When cubic NbTaMo2 (110) (space group Fm-3m, No. 225) (9.0 Å thin film) is calculated with DFT-LDA, the work function is 4.7 eV.